Simulation summary

ωB97X-D3(BJ) run on intermediate of the gas-phase silylation Cu(dmap)2 + SiHCl3 → Cu(SiCl3)(dmap) + Hdmap, doublet, whose only reacting bonds are the old Cu-O and the new H-O; Hdmap: 1-dimethylamino-2-propanol, dmap: 1-dimethylamino-2-propoxide finished: Cu-N distance (bond that the reaction breaks) = 2.05 Å, Cu-N Mayer bond order (bond that the reaction breaks) = 0.83, H-Si distance (bond that the reaction breaks) = 2.16 Å, H-Si Mayer bond order (bond that the reaction breaks) = 0.33, Cu-Si distance (bond that the reaction forms) = 3.61 Å, Cu-Si Mayer bond order (bond that the reaction forms) = 0.04
r2SCAN meta-GGA run on ZrB2 (P6/mmm), substitutional Sc on the Zr site finished: Bader charge of Sc = 1.56 e, magnetic moment of Sc = 0 μB, relaxation volume = -1.0 Å³, shortest Sc-B distance = 2.54 Å, shortest Sc-Zr distance = 3.16 Å
HISS run on hexagonal La2O3 (P-3m1), substitutional Sr on the La site, net magnetization 2 μB (q = +1), 1 μB (q = 0) (remark: the same atoms are lower as another defect; the host also self-traps holes; such barriers missed their lab check, and real ones can be far lower) finished: classical capture barrier from the configuration-coordinate curves (hole capture at charge 0) = 0.01 eV, Marcus capture barrier (hole capture at charge 0) = 0.01 eV
DFT (PBEsol) run on α-cristobalite SiO2(101) slab bearing 4.9 single silanols (≡Si-OH) per square nanometer of surface, band of the rock of CH3 bonded to C (the highest in wavenumber of 5 such; 3 modes per cell) at the reacting site after the step O-H* + Hf(OiPr)4 → O-Hf(OiPr)3* + iPrOH, 1.6 nm² supercell (remark: not checked against measurements; another conformer than in r2SCAN+rVV10; the product may have lower forms) finished: infrared intensity (per cell, field normal to the surface) = 2.6 km/mol
dielectric-dependent r²SCAN hybrid on r²SCAN geometries run on AlN (P63mc), O replacing N at a screw-type threading dislocation with a c-type Burgers vector, pure screw, b = [0001] along its own line, minimum-energy core found, single defect in a cell 10.0 Å long along the line (remark: the same calculation in r2SCAN missed its lab check in Si) finished: binding energy to the dislocation (positive if they attract, charge +1) = 1.70 eV
r²SCAN on r²SCAN+rVV10 geometries run on bare NiSi(010), in the setting Pnma, whose b is the shortest axis, C atom (bonded to N and 3 C) of intact adsorbed Ta(NtBu)(NEt2)3, coverage 0.44 per nm² (remark: the thin slab distorts; the surface is metastable, as it has a lower form) finished: Bader charge of C (ground state) = 0.48 e
r2SCAN meta-GGA run on 3C polytype of SiC (F-43m) in which zinc substitutes for 1.56% of the carbon atoms (7.6×10²⁰ dopants per cm³), periodic dopants in the neutral charge state, lattice vectors of the r2SCAN-relaxed undoped host, spin-orbit effects omitted (remark: not checked against measurements) finished: theoretical mean energy of the majority-spin Zn p level in the gap (above the valence band edge) = 1.24 eV, theoretical bottom of the majority-spin Zn p level in the gap (above the valence band edge) = 0.90 eV, theoretical top of the majority-spin Zn p level in the gap (above the valence band edge) = 1.50 eV, filling of the majority-spin Zn p level in the gap = 100 %, share on Zn of the majority-spin Zn p level in the gap = 28 %
rev-vdW-DF2 run on Al(CH3)3 adsorbed on Al-terminated θ-CuAl2(001) precovered with 2.2 Me-amd per nm², 1.83 nm² cell, Me-amd: N,N'-dimethylacetamidinate (remark: this method missed its lab check on clean surfaces; the layer has a lower arrangement that the search missed) finished: adsorption energy (negative if bound) = -1.13 eV
PBE0-D3(BJ)//ωB97X-D3(BJ) run on gas-phase dissociation P(NEt2)2(OH) → P(NEt2)2 + OH (remark: not checked against measurements) finished: bond dissociation energy at 0 K = 3.96 eV
r2SCAN meta-GGA run on InN, substitutional Re on the In site finished: Bader charge of the Re atom (defect charge +4) = 2.33 e
r²SCAN + defect scattering theory run on RuAl (Pm-3m), added Al atom, having taken the site of one Ru, which it pushed off (remark: not checked against measurements; may not be converged with the cell's size; less reliable, as a host atom has left its site; may depend on the cell's size) finished: residual resistivity in the dilute limit = 21.6 μΩ cm per at.%
PBEsol on rescaled r²SCAN geometries run on TiSi2 (Fddd), free-standing (001) nanofilm (thickness 2.98 nm), axes a, b, c in increasing length, film of 14 atomic layers with an ordered H adsorbate layer of 5.1 atoms per nm² on top, conduction along [1-10] at 300 K (remark: not checked against measurements) finished: ballistic conductance per width = 17.4 G₀/nm, ballistic conductance per cross-sectional area = 0.455 ×10¹⁵ S/m², ratio to the bulk's ballistic conductance per area = 0.728, ratio to the bulk's conductivity (at the same constant relaxation time) = 0.535, ratio to the clean film's ballistic conductance (along the same crystal direction) = 0.965
r²SCAN+rVV10 run on NH2 on rutile GeO2(110) with a fluorinated surface of 5.6 terminal and 5.6 bridging F per nm², non-dissociative adsorption, θ = 0.93 nm⁻² (remark: not checked against measurements; depends on the slab's thickness) finished: adsorption energy (negative if bound) = -0.30 eV
r²SCAN+rVV10 run on vitreous Ta2O5, one Ne atom, at one cell's bottleneck, in a ring of 5 Ta and 5 O atoms, centred 1.72 Å from the nearest atom of the undisturbed glass, closest contact Ne to O 2.23 Å (remark: a learned potential made the glass; the top is approximate, as no saddle converged) finished: length of the hop over the barrier = 4.9 Å, largest net move of an atom of the glass in the hop over the barrier = 0.2 Å, barrier of that single hop from its shallower side (at coarser settings) = 0.97 eV, barrier of that single hop from its deeper side (at coarser settings) = 1.25 eV
HSE06 ΔSCF on r²SCAN geometries run on GaN, substitutional Sn on the Ga site adjacent to substitutional Sc on the Ga site, charge +1, atom: N with 2 Ga at 1.95 to 1.96 Å, 1 Sn at 2.03 Å and 1 Sc at 2.10 Å, 2.0 Å from the defect (remark: such values missed their lab check) finished: core-level N 1s binding-energy shift (relative to the perfect crystal) = 0.48 eV
binary-encounter-Bethe (BEB) theory on G0W0 levels//ωB97X-D3(BJ) run on gaseous Si(CF3), name: (trifluoromethyl)silicon (remark: not checked against measurements) finished: total electron-impact ionization cross section at 10 eV = 0.206 Å², total electron-impact ionization cross section at 12 eV = 0.573 Å², total electron-impact ionization cross section at 15 eV = 1.18 Å², total electron-impact ionization cross section at 20 eV = 2.54 Å², total electron-impact ionization cross section at 30 eV = 5.05 Å², total electron-impact ionization cross section at 50 eV = 7.39 Å²